At the r2SCAN meta-GGA level, a Ga atom (bonded to 4 O; 3.52 Å from the defect) at an O vacancy holding two H (charge +2; as one H on metal and a hydroxyl; the missing O was bonded to 2 In and 1 Zn; nearest metals In at 2.1 Å, Zn at 2.1 Å, In at 2.2 Å, Ga at 2.9 Å and Zn at 3.4 Å) in a-InGaZnO4 (cooling rate 3 K/ps) (remark: not checked against measurements; a learned potential made the glass; without the cell's charged background, about 0.2 eV higher per unit of positive charge; with the core hole its sign may differ) shows an initial-state gallium 1s core-electron binding energy minus its mean value in the film without defects of 0.04 eV and a ΔE_B(Ga 1s, initial state) with respect to the same site in the defect-free cell of 0.27 eV.